Simulation summary

At the PBEsol level, neutral interstitial silicon in Sc3Si5 (P31m) (periodic cell with 24 atoms) (remark: doubtful: the average over energy may be far from the value at the Fermi level itself, and can even change the other way) shows a density of states within about 0.4 eV of the Fermi energy of 0.401 states/eV per atom. At the v2-sregTM level, a rubidium-on-strontium substitution in orthorhombic SrCuO2 (25% Rb substitution) shows a density of states within about 0.4 eV of the Fermi energy of 0.187 states/eV per atom. At the HSE06 level, a (11-20)-oriented surface of NiAs-type aluminium phosphide (t_film = 10.7 Å) shows a density of states within about 0.4 eV of the Fermi energy of 0.126 states/eV per atom. At the LDA level, Ag5CuAl4 (Pm) shows a density of states within about 0.4 eV of the Fermi energy of 0.263 states/eV per atom. At the r²SCAN level, Mg2LaPt2 (Fmmm) shows a density of states within about 0.4 eV of the Fermi energy of 0.464 states/eV per atom. At the rMGGAC level, In5S7 (C2/m) shows a density of states within about 0.4 eV of the Fermi energy of 0.177 states/eV per atom. According to MS0, a neutral Ca-on-In antisite in Ca5InSi2 (Fmmm) (32-atom cell) has a density of states within about 0.4 eV of the Fermi energy of 0.462 states/eV per atom. According to HSE03, Ta2Si (I4/mcm) has a density of states within about 0.4 eV of the Fermi energy of 0.469 states/eV per atom. According to r²SCAN+rVV10, a chlorine-on-sulfur substitution in 2H-tantalum(IV) sulfide (substitution level 1/16) (remark: doubtful: the cells may differ in a second way, such as a distortion that only some of them made, so their differences needn't come from the stated change) has a density of states within about 0.4 eV of the Fermi energy of 0.469 states/eV per atom. At the PBEsol level, Pt substituting for Pd (site 2 of 4) in Pd9Ni2Te (P4/mmm) (1 in 18) shows a density of states within about 0.4 eV of the Fermi energy of 1.329 states/eV per atom, a spin polarisation of the electronic states near the Fermi level of -26.88 %, a net magnetic moment of the simulation cell (spin only) of 4.763 μB and a largest local spin magnetic moment μ_spin of 0.682 μB. At the OFR2 level, Fe12B5Si (Immm) shows a density of states within about 0.4 eV of the Fermi energy of 0.753 states/eV per atom, a spin polarisation of the electronic states near the Fermi level of -31.91 % and a largest local spin magnetic moment μ_spin of 2.326 μB. According to SCAN+rVV10, Ti4AuGa3 (P4/mmm) has a density of states within about 0.4 eV of the Fermi energy of 0.717 states/eV per atom. At the r²SCAN level, a tantalum-on-calcium substitution (8-fold site) in Ca3Ir2Si4 (C2/m) (substitution level 1/9) shows a density of states within about 0.4 eV of the Fermi energy of 0.396 states/eV per atom. At the PBEsol level, YSi3 (I4/mmm) shows a density of states within about 0.4 eV of the Fermi energy of 0.384 states/eV per atom. According to PBEsol, Ti2NbRh2Cu2Al (Pmm2) has a density of states within about 0.4 eV of the Fermi energy of 0.793 states/eV per atom and a mixing enthalpy with respect to Pmm2 Ti3Rh2Cu2Al and Pmm2 Nb3Rh2Cu2Al of 2.244 meV per atom. According to r²SCAN, MgHfZn11 (P-1) has a density of states within about 0.4 eV of the Fermi energy of 0.212 states/eV per atom.